Computed values

1. BeGa2Te4 (space group I-4), (001) plane strained biaxially by +2%: hybrid DFT (HSE06) (remark: doubtful) average electron effective mass 0.46 m0
2. Na5AuAs2 (space group R-3m): DFT-PBEsol average electron effective mass 0.48 m0